r2SCAN+rVV10 gives a free-standing wurtzite (P6_3mc) ZnO(10-10) slab with 6 cation layers (1 adsorbed NH₃ per face in a 2×1 cell (34 Å²)) (remark: not checked against measurements) a surface stress along the cell's 6.46 Å edge (positive if tensile) of -0.58 N/m, a surface stress perpendicular to the cell's 6.46 Å edge (positive if tensile) of -0.37 N/m and a magnitude of the shear surface stress along the cell's 6.46 Å edge of 0.00 N/m.